Task: estimate the HSE result for Co replacing B (Co_B) in c-BN (charge 0, spin 1, about Cs symmetry, nucleus: B with 4 N at 1.53 to 1.58 Å, 2.6 Å from the atom with the most spin, mean of 2 alike) (remark: in a test radical the isotropic part was over 25% off the all-electron value).
Answer: A(¹¹B) principal value (smallest in magnitude) 0.08 MHz, middle ¹¹B hyperfine tensor eigenvalue (ordered by magnitude) 0.53 MHz, ¹¹B hyperfine tensor eigenvalue of largest magnitude 4.22 MHz and core polarisation term of the ¹¹B isotropic HFCC 0.02 MHz